First-principles data

## hexagonal Hf2InN (P6_3/mmc)
r2SCAN results
net magnetization: 0.00 μB per atom

## rhombohedral ThNF (R-3m)
optB86b-vdW results
net magnetization: 0.00 μB per atom

## monoclinic TlSnS2 (C2/m)
r2SCAN results
net magnetization: 0.00 μB per atom

## Zn2Mo3O8 (P3m1)
r2SCAN+U results
net magnetization: 0.00 μB per atom

## K2NiSb2 (Cmmm)
r2SCAN results
net magnetization: 0.00 μB per atom

## trigonal Li2ScInBr6 (P-3)
r2SCAN+rVV10 results
net magnetization: 0.00 μB per atom

## FeNbF6 (Fm-3m)
PBE results
net magnetization: 0.38 μB per atom

## KV4C2O3 (P63/mmc)
r2SCAN results
net magnetization: 0.00 μB per atom

## defect chalcopyrite CdAl2Se4 (I-4)
HSE06 results
net magnetization: 0.00 μB per atom

## orthorhombic EuReMnB6 (Imm2)
PBE results
net magnetization: 0.56 μB per atom

## BeMnF4 (Cmcm)
PBE results
net magnetization: 0.00 μB per atom

## rhombohedral Mn2Be3Si (R-3m)
r2SCAN results
net magnetization: 0.84 μB per atom

## CuAs2Cl (P21/m)
r2SCAN results
net magnetization: 0.00 μB per atom

## tetragonal Cs2SnI2Cl2 (I4/mmm)
HSE06 results
net magnetization: 0.00 μB per atom

## monoclinic LuFe4Hf3O12 (Pc)
r2SCAN+U results
net magnetization: 0.00 μB per atom

## cubic PmMg15Sn8 (F-43m)
r2SCAN results
remark: 4f moments left out
net magnetization: 0.00 μB per atom

## monoclinic Rb2SnBr6 (C2/m)
vdW-DF3-opt2 results
net magnetization: 0.00 μB per atom

## rhombohedral Ti2Ni3Sn2 (R3m)
PBE results
net magnetization: 0.00 μB per atom

## cubic Fe3PdC (Pm-3m)
r2SCAN results
net magnetization: 1.75 μB per atom

## AlPO4·2H2O (P21/c)
r2SCAN+rVV10 results
net magnetization: 0.00 μB per atom

## LuVO3 perovskite
r2SCAN results
net magnetization: 0.40 μB per atom

## tetragonal La2Pt2In (P4/mbm)
PBE results
net magnetization: 0.00 μB per atom

## SrCoSi2O6 (C2/c)
r2SCAN+U results
net magnetization: 0.00 μB per atom

## Ag3PO4 (P-4b2)
r2SCAN results
net magnetization: 0.00 μB per atom